When an O atom (bonded to 1 In, 2 Ga and 1 Zn; 2.73 Å from the defect) at an O vacancy (charge +2; the missing O was bonded to 2 Ga and 1 Zn; nearest metals Ga at 1.9 Å, Ga at 2.0 Å, Zn at 2.7 Å, Zn at 2.8 Å and Zn at 3.2 Å) in amorphous InGaZnO4 quenched at 3 K/ps is calculated with LAK on r²SCAN geometries (remark: such values missed their lab check; a learned potential made the glass), the ¹⁷O C_Q is 2.07 MHz.
We ran HSE06 at r²SCAN's lattice on C on Si's site in alpha-quartz SiO2 (space group P3221) (charge 0, C2 symmetry, local vibrational mode: the 3rd highest of 6, in a phonon gap) (remark: its lab check passed, but had no case like this) and found that its harmonic vibrational frequency is 1027 cm^-1.